Simulation summary

Within SG4, the CdSnGe2O6(001) surface (No. 15) (10.5 Å thin film) is found to have an electron affinity of 3.84 eV.
Within N12, the Sr2ZnPBi(010) surface (No. 11) (6.7 Å thin film) is found to have an electron affinity of 2.77 eV.
A sheet of ordered Hf0.5Zr0.25Ti0.25Se2 (No. 3) (1 ML) was studied in r²SCAN+D3(BJ), where its electron affinity equals 5.24 eV.
Within BLYP, the (11-20) surface of KTlCl2 (R3m) (10.8 Å film) is found to have an electron affinity of 1.67 eV.
the wurtzite LiBr(10-10) surface (10.7 Å thin film) was studied in PBEsol+D3, where its electron affinity equals 2.08 eV.
the Mg2PbS3(11-20) surface (No. 164) (3.8 Å thin film) was studied in hybrid DFT (HSE06), where its electron affinity equals 2.68 eV.
Within DFT-PBEsol, the CuSbSe(100) surface (No. 31) (3.8 Å thin film) is found to have an electron affinity of 4.21 eV.
the MgTl2SiTe4(100) surface (No. 121) (16.7 Å thin film) was studied in DFT (LDA), where its electron affinity equals 4.90 eV.